Calculations on La5InTe4 (I4/m) with r²SCAN+rVV10, with independent particles yield a film k at 365 nm of 1.09 and a film refractive index at 365 nm of 2.68.

With r²SCAN, with independent particles, we obtain for WGe2 (Pnma) a film k at 365 nm of 2.23 and a film refractive index at 365 nm of 4.51.

With r²SCAN, with independent particles, we obtain for cubic Fe13Zn3 (Pm-3m, no. 221) a film k at 365 nm of 3.09 and a film refractive index at 365 nm of 2.27.

Calculations on tetragonal Ni34Mn3O40 (I4/mmm, no. 139) with r²SCAN+U with the gap of HSE06, with independent particles yield a film k at 365 nm of 0.03 and a film refractive index at 365 nm of 2.49.

With r²SCAN, with independent particles, we obtain for tetragonal Zr5BN4 (I4/m, no. 87) a film k at 365 nm of 1.22 and a film refractive index at 365 nm of 2.32.

Calculations on orthorhombic NbCoAs (Pnma, no. 62) with r²SCAN, with independent particles yield a film k at 365 nm of 2.69 and a film refractive index at 365 nm of 2.83.

Calculations on cubic La6TbTe8 (Fm-3m, no. 225) with r²SCAN, with independent particles yield a film k at 365 nm of 0.80 and a film refractive index at 365 nm of 2.74.

Calculations on monoclinic PbCu2HgTe2S2 (C2, no. 5) with r²SCAN+rVV10, with independent particles yield a film k at 365 nm of 1.27 and a film refractive index at 365 nm of 2.99.

With r²SCAN+U with the gap of HSE06, with independent particles, we obtain for monoclinic NaV2O4 (C2/c, no. 15) a film k at 365 nm of 0.06 and a film refractive index at 365 nm of 1.90.

With r²SCAN with the gap of HSE06, with independent particles, we obtain for orthorhombic ZnAlSbTe (Pmn2_1, no. 31) a film k at 365 nm of 1.39 and a film refractive index at 365 nm of 3.93.

With r²SCAN with the gap of HSE06, with independent particles, we obtain for monoclinic Gd3BiO3 (C2/m, no. 12) a film k at 365 nm of 1.41 and a film refractive index at 365 nm of 2.81.

Calculations on triclinic CuV2O6 (P-1, no. 2) with r²SCAN+U with the gap of HSE06, with independent particles yield a film k at 365 nm of 0.00 and a film refractive index at 365 nm of 2.54.

Calculations on orthorhombic Ba4ZnO (Cmcm, no. 63) with r²SCAN, with independent particles yield a film k at 365 nm of 1.00 and a film refractive index at 365 nm of 1.21.

Calculations on rhombohedral Ta2MnAl3 (R-3m, no. 166) with r²SCAN, with independent particles yield a film k at 365 nm of 2.61 and a film refractive index at 365 nm of 2.62.

With r²SCAN, with independent particles, we obtain for trigonal Zr3Re2Ga (P-3m1, no. 164) a film k at 365 nm of 3.63 and a film refractive index at 365 nm of 3.58.

Calculations on monoclinic SrLaIr (P2_1/m, no. 11) with r²SCAN, with independent particles yield a film k at 365 nm of 1.99 and a film refractive index at 365 nm of 2.27.

With r²SCAN+U with the gap of HSE06, with independent particles, we obtain for triclinic Ni2V4O9 (P1, no. 1) a film k at 365 nm of 0.21 and a film refractive index at 365 nm of 2.26.

With r²SCAN+rVV10 with the gap of HSE06, with independent particles, we obtain for tetragonal GaAlSb2 (P-4m2, no. 115) a film k at 365 nm of 1.53 and a film refractive index at 365 nm of 4.21.

With r²SCAN, with independent particles, we obtain for tetragonal Sr2RuTaO6 (P4/mmm, no. 123) a film k at 365 nm of 0.59 and a film refractive index at 365 nm of 2.37.

Calculations on orthorhombic Sc3Cu4Ge4 (Immm, no. 71) with r²SCAN, with independent particles yield a film k at 365 nm of 2.78 and a film refractive index at 365 nm of 2.61.

With r²SCAN, with independent particles, we obtain for rhombohedral Y8TiN6 (R-3, no. 148) a film k at 365 nm of 0.88 and a film refractive index at 365 nm of 2.07.

With r²SCAN, with independent particles, we obtain for orthorhombic Mn3Zn11 (Immm, no. 71) a film k at 365 nm of 3.45 and a film refractive index at 365 nm of 1.80.

Calculations on Cr3Rh7 (C2/m) with r²SCAN, with independent particles yield a film k at 365 nm of 4.18 and a film refractive index at 365 nm of 2.33.

With r²SCAN, with independent particles, we obtain for Zr2O (P312) a film k at 365 nm of 2.45 and a film refractive index at 365 nm of 2.41.